Relaxed structures from a DFT study of Ta on Si's site at the Lomer edge dislocation in Si (Fd-3m)

They can include metastable forms and reference structures, such as a clean host or a free molecule. Learned potentials proposed many of the starting structures, and made any amorphous part.

The defect in the dipole's cell (Si559Ta, net moment 1 μB), relaxed in r2SCAN:
560
Lattice="19.118 -19.3038 -1.9265 19.1181 19.3038 1.9234 0 0 15.3992" pbc="T T T"
Si 17.876 -10.201 -0.077
Si 19.197 -17.252 -0.002
Si 21.216 -15.874 -0.001
Si 17.391 -15.84 -0.004
Si 23.507 -11.788 0.021
Si 19.625 -11.744 0.004
Si 15.972 -11.603 -0.033
Si 12.155 -11.54 -0.007
Si 25.453 -10.386 0.007
Si 10.212 -10.289 -0.003
Si 14.086 -10.274 -0.013
Si 8.275 -6.476 -0.001
Si 12.116 -6.47 -0.001
Si 15.815 -6.305 -0.004
Si 23.377 -6.195 0
Si 27.333 -6.042 -0.003
Si 31.264 -6.036 -0.003
Si 10.193 -5.239 -0.002
Si 6.49 -5.028 -0.001
Si 13.889 -5.012 0
Si 21.35 -4.877 -0.034
Si 25.271 -4.75 -0.008
Si 17.48 -4.721 0.046
Si 33.329 -4.74 -0.003
Si 29.3 -4.575 -0.004
Si 9 -1.25 -0.001
Si 11.381 -1.241 0
Si 5.41 -0.771 0
Si 1.537 -0.713 0
Si 14.958 -0.743 0.001
Si 18.834 -0.7 -0.001
Si 22.701 -0.677 -0.007
Si 35.9 -0.667 -0.003
Si 26.657 -0.544 -0.003
Si 31.958 -0.541 -0.003
Si 21.59 -10.431 0.058
Si 19.335 -6.161 0.162
Si 18.846 -18.596 1.923
Si 17.578 -14.485 1.923
Si 21.396 -14.505 1.924
Si 23.411 -13.171 1.942
Si 19.531 -13.114 1.927
Si 15.863 -12.948 1.892
Si 10.2 -9.012 1.924
Si 14.061 -9.004 1.922
Si 17.785 -8.988 1.926
Si 21.561 -8.967 1.929
Si 25.452 -8.943 1.925
Si 29.309 -8.929 1.923
Si 8.266 -7.75 1.924
Si 12.133 -7.746 1.924
Si 15.902 -7.613 1.926
Si 23.471 -7.581 1.931
Si 27.373 -7.486 1.924
Si 10.194 -3.995 1.924
Si 6.582 -3.728 1.924
Si 13.804 -3.711 1.927
Si 21.174 -3.471 1.91
Si 25.143 -3.353 1.918
Si 33.456 -3.342 1.922
Si 29.301 -3.113 1.921
Si 8.502 -2.483 1.924
Si 11.877 -2.475 1.925
Si 4.985 -2.104 1.924
Si 15.365 -2.053 1.943
Si 19.185 -2.04 1.924
Si 23.026 -2.049 1.905
Si 35.564 -2.021 1.921
Si 27.042 -1.9 1.919
Si 31.561 -1.893 1.921
Si 7.943 1.887 1.925
Si 12.442 1.904 1.925
Si 3.939 2.014 1.925
Si 16.444 2.029 1.925
Si 20.301 2.054 1.922
Si 24.096 2.091 1.919
Si 34.52 2.104 1.92
Si 27.626 2.479 1.921
Si 31.009 2.49 1.921
Si 10.193 3.112 1.925
Si 6.048 3.331 1.926
Si 14.34 3.349 1.924
Si 18.286 3.441 1.924
Si 22.112 3.459 1.922
Si 25.698 3.714 1.92
Si 32.934 3.738 1.918
Si 29.314 3.997 1.921
Si 8.264 7.477 1.924
Si 12.13 7.485 1.924
Si 16.035 7.573 1.923
Si 19.88 7.564 1.923
Si 23.619 7.621 1.922
Si 27.392 7.748 1.921
Si 10.195 8.925 1.925
Si 14.055 8.936 1.924
Si 17.954 8.957 1.924
Si 21.727 8.982 1.923
Si 25.465 9.008 1.922
Si 23.68 12.99 1.922
Si 16.104 13.137 1.924
Si 19.973 13.107 1.923
Si 18.108 14.495 1.923
Si 21.926 14.484 1.923
Si 19.63 -7.582 2.003
Si 17.342 -3.396 1.968
Si 19.194 -17.252 3.847
Si 21.213 -15.874 3.849
Si 17.386 -15.843 3.847
Si 15.897 -11.68 3.847
Si 19.627 -11.745 3.849
Si 23.474 -11.745 3.85
Si 12.132 -11.553 3.847
Si 10.196 -10.294 3.849
Si 14.055 -10.289 3.847
Si 8.275 -6.475 3.849
Si 12.118 -6.471 3.849
Si 23.394 -6.168 3.849
Si 27.346 -6.036 3.848
Si 31.269 -6.034 3.847
Si 10.195 -5.24 3.849
Si 6.489 -5.028 3.849
Si 13.896 -5.016 3.849
Si 25.285 -4.743 3.848
Si 33.332 -4.739 3.847
Si 29.308 -4.572 3.847
Si 9 -1.251 3.849
Si 11.381 -1.24 3.85
Si 5.41 -0.771 3.85
Si 1.537 -0.713 3.849
Si 22.699 -0.685 3.838
Si 35.899 -0.667 3.846
Si 26.657 -0.547 3.844
Si 31.958 -0.541 3.846
Si 7.546 0.538 3.85
Si 3.602 0.661 3.85
Si 20.652 0.713 3.848
Si 24.515 0.748 3.838
Si 34.094 0.769 3.845
Si 28.122 1.242 3.844
Si 30.507 1.253 3.845
Si 10.194 4.574 3.849
Si 14.214 4.746 3.849
Si 18.108 4.812 3.848
Si 21.927 4.816 3.847
Si 25.61 5.015 3.848
Si 33.046 5.056 3.831
Si 29.325 5.246 3.843
Si 12.155 6.039 3.849
Si 16.107 6.171 3.848
Si 19.975 6.196 3.848
Si 23.683 6.306 3.847
Si 27.395 6.468 3.846
Si 31.247 6.485 3.84
Si 17.953 10.348 3.849
Si 21.724 10.318 3.848
Si 25.459 10.291 3.848
Si 14.054 10.37 3.849
Si 16.034 11.735 3.849
Si 19.878 11.74 3.848
Si 23.614 11.677 3.847
Si 12.126 11.821 3.849
Si 22.115 15.84 3.848
Si 18.287 15.866 3.848
Si 20.306 17.247 3.848
Si 21.555 -10.358 3.853
Si 25.451 -10.377 3.851
Si 17.784 -10.322 3.852
Si 15.824 -6.303 3.851
Si 19.524 -6.182 3.885
Si 17.569 -4.803 3.856
Si 21.393 -4.812 3.853
Si 14.951 -0.733 3.863
Si 18.839 -0.698 3.851
Si 12.825 0.562 3.855
Si 16.777 0.678 3.851
Si 6.184 4.718 3.858
Si 8.234 6.032 3.851
Si 18.844 -18.594 5.773
Si 17.578 -14.489 5.773
Si 21.394 -14.503 5.773
Si 19.531 -13.113 5.773
Si 23.398 -13.147 5.772
Si 15.828 -12.993 5.774
Si 10.196 -9.013 5.774
Si 14.053 -9.007 5.773
Si 17.781 -8.983 5.774
Si 21.554 -8.96 5.773
Si 25.45 -8.938 5.773
Si 29.31 -8.927 5.772
Si 8.263 -7.75 5.774
Si 12.128 -7.746 5.773
Si 15.894 -7.618 5.774
Si 19.627 -7.571 5.774
Si 23.47 -7.574 5.773
Si 27.374 -7.484 5.772
Si 10.196 -3.995 5.773
Si 6.581 -3.728 5.774
Si 13.805 -3.713 5.774
Si 17.381 -3.442 5.773
Si 21.209 -3.427 5.773
Si 25.157 -3.343 5.773
Si 33.457 -3.34 5.773
Si 29.306 -3.109 5.772
Si 8.503 -2.485 5.773
Si 11.88 -2.474 5.774
Si 4.985 -2.104 5.775
Si 15.392 -2.079 5.773
Si 19.194 -2.042 5.773
Si 23.051 -2.019 5.773
Si 35.564 -2.019 5.772
Si 27.052 -1.894 5.773
Si 31.562 -1.89 5.772
Si 7.944 1.884 5.777
Si 12.433 1.913 5.774
Si 3.937 2.014 5.775
Si 16.443 2.033 5.773
Si 20.301 2.057 5.772
Si 24.09 2.079 5.772
Si 34.516 2.103 5.77
Si 27.627 2.477 5.77
Si 31.01 2.493 5.765
Si 10.19 3.116 5.774
Si 6.05 3.326 5.78
Si 14.338 3.351 5.774
Si 18.286 3.444 5.773
Si 22.113 3.459 5.773
Si 25.693 3.704 5.771
Si 32.935 3.743 5.758
Si 29.313 3.998 5.768
Si 8.259 7.48 5.775
Si 12.128 7.486 5.774
Si 16.034 7.573 5.773
Si 19.877 7.563 5.773
Si 23.613 7.619 5.772
Si 27.381 7.743 5.772
Si 10.193 8.927 5.774
Si 14.055 8.937 5.774
Si 17.953 8.957 5.773
Si 21.723 8.982 5.772
Si 25.457 9.006 5.772
Si 23.679 12.99 5.772
Si 16.106 13.138 5.774
Si 19.973 13.107 5.773
Si 18.109 14.496 5.774
Si 21.926 14.484 5.773
Si 19.194 -17.251 7.699
Si 21.213 -15.874 7.697
Si 17.386 -15.842 7.699
Si 15.897 -11.68 7.7
Si 19.627 -11.745 7.696
Si 23.475 -11.745 7.695
Si 12.132 -11.553 7.699
Si 21.555 -10.359 7.692
Si 25.45 -10.376 7.695
Si 10.196 -10.294 7.699
Si 14.055 -10.289 7.7
Si 17.784 -10.322 7.696
Si 8.275 -6.476 7.699
Si 12.117 -6.471 7.698
Si 15.824 -6.303 7.697
Si 19.524 -6.181 7.663
Si 23.393 -6.168 7.696
Si 27.346 -6.035 7.697
Si 31.269 -6.034 7.697
Si 10.195 -5.24 7.698
Si 6.489 -5.029 7.699
Si 13.896 -5.016 7.697
Si 17.568 -4.803 7.691
Si 21.393 -4.811 7.692
Si 25.284 -4.743 7.697
Si 33.332 -4.738 7.697
Si 29.308 -4.572 7.697
Si 9.001 -1.255 7.699
Si 11.382 -1.241 7.698
Si 5.41 -0.771 7.699
Si 1.535 -0.712 7.699
Si 14.952 -0.733 7.684
Si 18.839 -0.698 7.695
Si 22.701 -0.683 7.708
Si 35.897 -0.665 7.697
Si 26.662 -0.543 7.7
Si 31.956 -0.539 7.698
Si 7.548 0.534 7.699
Si 12.825 0.561 7.692
Si 3.601 0.661 7.699
Si 16.777 0.679 7.694
Si 20.653 0.714 7.697
Si 24.517 0.75 7.707
Si 34.091 0.771 7.697
Si 28.128 1.247 7.699
Si 30.515 1.263 7.698
Si 10.192 4.574 7.699
Si 6.174 4.731 7.699
Si 14.213 4.746 7.698
Si 18.107 4.811 7.698
Si 21.925 4.815 7.698
Si 25.605 5.012 7.696
Si 33.019 5.026 7.697
Si 29.315 5.241 7.697
Si 8.232 6.033 7.699
Si 12.154 6.039 7.699
Si 16.106 6.171 7.698
Si 19.973 6.196 7.698
Si 23.68 6.306 7.698
Si 27.388 6.466 7.696
Si 31.236 6.476 7.697
Si 17.952 10.348 7.698
Si 21.723 10.317 7.698
Si 25.457 10.291 7.697
Si 14.054 10.371 7.699
Si 16.034 11.735 7.699
Si 19.877 11.74 7.698
Si 23.613 11.677 7.697
Si 12.127 11.822 7.699
Si 22.115 15.84 7.698
Si 18.287 15.867 7.699
Si 20.305 17.248 7.698
Si 19.631 -7.582 9.545
Si 18.846 -18.595 9.624
Si 17.579 -14.485 9.623
Si 21.396 -14.505 9.622
Si 23.411 -13.171 9.603
Si 19.531 -13.115 9.618
Si 10.201 -9.012 9.624
Si 14.061 -9.004 9.625
Si 17.785 -8.988 9.622
Si 21.561 -8.968 9.616
Si 25.452 -8.943 9.62
Si 29.309 -8.928 9.622
Si 8.266 -7.75 9.624
Si 12.133 -7.746 9.623
Si 15.902 -7.613 9.622
Si 23.47 -7.581 9.614
Si 27.373 -7.485 9.621
Si 10.195 -3.996 9.624
Si 6.581 -3.728 9.624
Si 13.804 -3.712 9.621
Si 21.175 -3.469 9.634
Si 17.343 -3.396 9.579
Si 25.144 -3.352 9.626
Si 33.455 -3.34 9.622
Si 29.301 -3.113 9.624
Si 8.503 -2.485 9.624
Si 11.877 -2.475 9.623
Si 4.985 -2.104 9.624
Si 15.366 -2.054 9.604
Si 19.186 -2.039 9.621
Si 23.028 -2.048 9.639
Si 35.563 -2.02 9.622
Si 27.043 -1.898 9.625
Si 31.56 -1.891 9.623
Si 7.945 1.884 9.62
Si 12.442 1.904 9.622
Si 3.938 2.014 9.623
Si 16.444 2.029 9.621
Si 20.301 2.055 9.623
Si 24.097 2.092 9.627
Si 34.517 2.103 9.623
Si 27.628 2.481 9.624
Si 31.011 2.494 9.63
Si 10.193 3.112 9.622
Si 6.05 3.326 9.617
Si 14.34 3.349 9.622
Si 18.287 3.441 9.622
Si 22.113 3.459 9.624
Si 25.699 3.715 9.625
Si 32.936 3.743 9.636
Si 29.315 4 9.626
Si 8.259 7.481 9.623
Si 12.129 7.486 9.623
Si 16.034 7.573 9.623
Si 19.877 7.563 9.623
Si 23.614 7.62 9.622
Si 27.381 7.743 9.622
Si 10.193 8.927 9.623
Si 14.055 8.937 9.623
Si 17.953 8.957 9.623
Si 21.724 8.982 9.623
Si 25.458 9.007 9.623
Si 23.679 12.99 9.622
Si 16.106 13.138 9.624
Si 19.973 13.107 9.623
Si 18.109 14.496 9.623
Si 21.926 14.484 9.623
Si 15.863 -12.948 9.655
Si 19.342 -6.163 11.389
Si 19.197 -17.252 11.548
Si 21.216 -15.874 11.547
Si 17.391 -15.84 11.549
Si 23.507 -11.788 11.525
Si 19.625 -11.745 11.541
Si 21.59 -10.432 11.485
Si 25.453 -10.387 11.538
Si 8.275 -6.476 11.55
Si 12.117 -6.471 11.549
Si 23.376 -6.193 11.545
Si 27.334 -6.042 11.548
Si 31.264 -6.035 11.547
Si 6.49 -5.029 11.55
Si 13.89 -5.013 11.547
Si 17.483 -4.723 11.502
Si 33.328 -4.739 11.547
Si 29.3 -4.575 11.548
Si 9 -1.25 11.547
Si 11.381 -1.241 11.547
Si 5.41 -0.771 11.549
Si 1.537 -0.713 11.549
Si 14.959 -0.743 11.545
Si 18.834 -0.7 11.546
Si 35.899 -0.667 11.547
Si 26.657 -0.544 11.549
Si 31.958 -0.541 11.548
Si 7.546 0.539 11.547
Si 12.83 0.556 11.547
Si 3.602 0.662 11.549
Si 16.776 0.678 11.546
Si 20.65 0.71 11.548
Si 34.094 0.77 11.548
Si 28.123 1.244 11.548
Si 30.507 1.253 11.55
Si 10.195 4.572 11.547
Si 6.184 4.718 11.539
Si 14.216 4.744 11.548
Si 18.109 4.81 11.547
Si 21.927 4.817 11.549
Si 25.612 5.021 11.549
Si 8.235 6.031 11.546
Si 12.155 6.038 11.548
Si 16.108 6.17 11.548
Si 19.975 6.196 11.548
Si 23.683 6.308 11.548
Si 17.953 10.348 11.548
Si 21.724 10.318 11.548
Si 25.46 10.291 11.548
Si 14.054 10.37 11.548
Si 16.034 11.735 11.548
Si 19.878 11.74 11.548
Si 23.614 11.677 11.548
Si 12.126 11.821 11.548
Si 22.115 15.84 11.548
Si 18.286 15.867 11.548
Si 20.305 17.247 11.548
Si 15.973 -11.602 11.58
Si 12.155 -11.54 11.555
Si 10.213 -10.288 11.552
Si 14.086 -10.274 11.56
Si 17.877 -10.201 11.624
Si 15.816 -6.305 11.551
Si 10.194 -5.24 11.55
Si 21.351 -4.874 11.576
Si 25.271 -4.75 11.552
Si 22.701 -0.677 11.553
Si 24.518 0.753 11.551
Si 33.047 5.057 11.563
Si 29.325 5.248 11.551
Si 27.398 6.472 11.55
Si 31.248 6.485 11.554
Si 18.847 -18.596 13.473
Si 17.585 -14.479 13.473
Si 21.397 -14.505 13.472
Si 23.405 -13.159 13.472
Si 19.541 -13.108 13.472
Si 15.854 -12.958 13.473
Si 21.572 -9.185 13.47
Si 10.24 -9.003 13.474
Si 14.156 -8.973 13.473
Si 25.426 -8.966 13.472
Si 29.296 -8.934 13.472
Si 18.172 -8.679 13.474
Si 8.29 -7.751 13.474
Si 12.192 -7.743 13.474
Si 16.049 -7.603 13.473
Si 23.42 -7.601 13.471
Si 27.349 -7.49 13.472
Ta 20.293 -7.049 13.477
Si 10.193 -3.993 13.473
Si 6.581 -3.727 13.474
Si 13.801 -3.714 13.473
Si 21.179 -3.456 13.472
Si 17.363 -3.426 13.472
Si 25.149 -3.351 13.472
Si 33.455 -3.341 13.472
Si 29.301 -3.113 13.472
Si 8.502 -2.482 13.473
Si 11.877 -2.473 13.474
Si 4.985 -2.103 13.474
Si 15.379 -2.072 13.473
Si 19.184 -2.039 13.472
Si 23.036 -2.04 13.472
Si 35.564 -2.021 13.472
Si 27.046 -1.898 13.472
Si 31.561 -1.893 13.472
Si 7.943 1.887 13.473
Si 12.442 1.904 13.473
Si 3.939 2.014 13.473
Si 16.445 2.029 13.472
Si 20.301 2.054 13.472
Si 24.096 2.092 13.473
Si 34.521 2.104 13.472
Si 27.626 2.48 13.472
Si 31.009 2.49 13.474
Si 10.193 3.112 13.473
Si 6.048 3.331 13.471
Si 14.34 3.349 13.473
Si 18.287 3.442 13.473
Si 22.112 3.46 13.473
Si 25.698 3.715 13.473
Si 32.934 3.739 13.476
Si 29.314 3.997 13.473
Si 8.265 7.476 13.473
Si 12.131 7.484 13.473
Si 16.036 7.572 13.473
Si 19.879 7.564 13.473
Si 23.619 7.622 13.473
Si 27.394 7.751 13.475
Si 10.195 8.924 13.472
Si 14.056 8.936 13.473
Si 17.955 8.957 13.473
Si 21.727 8.982 13.473
Si 25.465 9.008 13.473
Si 23.68 12.99 13.473
Si 16.104 13.137 13.473
Si 19.973 13.107 13.473
Si 18.108 14.496 13.473
Si 21.926 14.484 13.473
Si 7.546 0.539 15.399
Si 12.83 0.556 15.398
Si 3.603 0.662 15.399
Si 16.776 0.677 15.398
Si 20.65 0.71 15.396
Si 24.518 0.753 15.394
Si 34.095 0.769 15.396
Si 28.123 1.243 15.396
Si 30.508 1.253 15.397
Si 10.195 4.572 15.398
Si 6.179 4.725 15.398
Si 14.216 4.744 15.398
Si 18.108 4.81 15.398
Si 21.926 4.817 15.397
Si 25.611 5.02 15.396
Si 33.04 5.049 15.397
Si 29.322 5.245 15.397
Si 8.235 6.03 15.398
Si 12.156 6.037 15.398
Si 16.108 6.17 15.398
Si 19.974 6.196 15.398
Si 23.682 6.308 15.397
Si 27.396 6.471 15.397
Si 31.245 6.481 15.397
Si 17.953 10.348 15.398
Si 21.73 10.319 15.397
Si 25.475 10.294 15.397
Si 14.049 10.37 15.398
Si 16.032 11.734 15.398
Si 19.88 11.739 15.398
Si 23.623 11.677 15.397
Si 12.117 11.82 15.398
Si 22.115 15.84 15.398
Si 18.287 15.867 15.398
Si 20.305 17.247 15.398
